crystal & symmetry & case & method & remark & orientationally averaged effective hole mass (harmonic average) [m_e] \\
\hline
rhombohedral MgScGaO$_{4}$ & R3m, No. 160 & +3% uniaxial strain along [0001] & TPSS & doubtful & 2.529 \\